bixbyite indium oxide (Ia$\bar{3}$), Hf$_\text{In}$-Mg$_\text{In}$, charge +1, spin 1/2, on the In site with 6 O at a mean 2.18 Å and the In site with 6 O at a mean 2.19 Å, about C1 symmetry, nucleus: In with 6 O at 2.12 to 2.29 Å, 2.29 Å from the atom with the most spin by HSE06 (remark: the isotropic part lacks core polarization) -> Fermi contact hyperfine parameter a of ¹¹⁵In -49.5 MHz, axial hyperfine parameter b for indium-115 (with A∥ = a + 2b) -2.26 MHz